{"compound": "monoclinic Dy2MnPdO6", "space_group": "P21/c, monoclinic", "method": "r2SCANh", "remark": "4f levels left out", "calculated minimum direct band gap [eV]": 2.02}
{"compound": "tetragonal Ag4HfTe4", "space_group": "I-42m, tetragonal", "method": "HSE06", "calculated minimum direct band gap [eV]": 2.52}